DFT results

Task: estimate the ωB97M-V without VV10//ωB97X-D3(BJ) result for gaseous AlMe2(OiPr) (name: isopropoxodimethylaluminium (DMAI)) (remark: not checked against measurements).
Answer: average static electronic dipole polarizability 13.9 Å3

Task: estimate the ωB97M-V without VV10//ωB97X-D3(BJ) result for gaseous InMe2(CH2tBu) (name: dimethyl(neopentyl)indium) (remark: not checked against measurements).
Answer: average static electronic dipole polarizability 18.9 Å3

Q: What does ωB97M-V without VV10//ωB97X-D3(BJ) give for gaseous LaH(vinyl)2 (name: hydridodivinyllanthanum) (remark: not checked against measurements)?
A: The average static electronic dipole polarizability is 15.0 Å3.

Task: estimate the ωB97M-V without VV10//ωB97X-D3(BJ) result for gaseous Ru(CO)2 (name: dicarbonylruthenium) (remark: not checked against measurements).
Answer: average static electronic dipole polarizability 10.3 Å3

Q: What does ωB97M-V without VV10//ωB97X-D3(BJ) give for gaseous Mo(dmae) (name: (2-dimethylaminoethoxo)molybdenum) (remark: not checked against measurements)?
A: The average static electronic dipole polarizability is 21.2 Å3.

Q: What does ωB97M-V without VV10//ωB97X-D3(BJ) give for gaseous BCl3(OH2) (name: aquatrichloroboron) (remark: not checked against measurements)?
A: The average static electronic dipole polarizability is 9.68 Å3.

Q: What does ωB97M-V without VV10//ωB97X-D3(BJ) give for gaseous IrF3Cl (name: chlorotrifluoroiridium) (remark: not checked against measurements)?
A: The average static electronic dipole polarizability is 8.68 Å3.

Q: What does ωB97M-V without VV10//ωB97X-D3(BJ) give for gaseous Mn(EtCp)2 (name: bis(ethylcyclopentadienyl)manganese) (remark: not checked against measurements; a ground state's spin is unsure)?
A: The average static electronic dipole polarizability is 25.4 Å3.